DFT results

At the ωB97M-V/SMD//B3LYP-D4 with no outer waters level, [Ge(C<sub>6</sub>H<sub>6</sub>O<sub>7</sub>)(OH)<sub>2</sub>(H<sub>2</sub>O)] (solvent: water) (trigonal bipyramidal, singlet, ligand bound by 1 alcohol O and 1 carboxyl O, protonated at carboxyl O ×2; ligand, in any protonation state: citrate) shows a Wiberg bond order from Ge to the ligand's alcohol O of 0.69, a Wiberg bond order from Ge to the ligand's carboxyl O of 0.51, a Wiberg bond order from Ge to hydroxide of 0.78 and a Wiberg bond order from Ge to water of 0.35. At the ωB97M-V/SMD//B3LYP-D4 with no outer waters level, [Ge(C<sub>2</sub>H<sub>2</sub>O<sub>3</sub>)(OH)<sub>2</sub>(H<sub>2</sub>O)] (solvent: water) (trigonal bipyramidal, singlet, ligand bound by 1 alcohol O and 1 carboxyl O; ligand, in any protonation state: glycolate) shows a Wiberg bond order from Ge to the ligand's alcohol O of 0.70, a Wiberg bond order from Ge to the ligand's carboxyl O of 0.52, a Wiberg bond order from Ge to hydroxide of 0.77 and a Wiberg bond order from Ge to water of 0.34.